When Y$_4$BiPdTe$_3$ (space group R3m) is calculated with r²SCAN+rVV10, for the best-conducting or the mean polarisation (remark: above a zero of ε1 at 1.53 eV that is too damped to count), the energy of the lowest plasmon for the best-conducting or the mean polarisation is 14.76 eV.